Calculated properties

r2SCAN, from the optical spectrum gives C₃Hf₄N [R-3m, rhombohedral] a plasma frequency ω_p of the free electrons of 4.75 eV.

r2SCANh predicts that Bi₆MoO₁₂ [R-3, rhombohedral] has a calculated E_g^dir of 3.02 eV, a calculated band gap with SOC of 2.49 eV, a density ρ of 8.76 g/cm3 and a decomposition energy ΔE_d (compound minus competing phases) of 35 meV atom⁻¹.

DFT-r2SCAN gives double perovskite Ba₂O₆SbSc a mean atomic volume of 13.9 A^3/atom.

ensemble Monte Carlo (on r2SCAN's valleys corrected by HSE06) predicts that AlCu₂InS₄ [I-4, tetragonal] has a drop in electron drift velocity from its peak to its value at twice the peak field at 600 K of 24 %, a maximum electron drift velocity (T = 600 K) of 1.095 10⁷ cm/s, a field required for 90% of maximum electron velocity at 600 K of 49 kV/cm, a longitudinal electron mobility (∥ E, Monte Carlo, 600 K) of 260 cm2/V·s, an electric field at peak electron drift velocity at 600 K of 71 kV/cm and an average energy per electron at 600 K in an electric field of 100 kV/cm of 0.417 eV.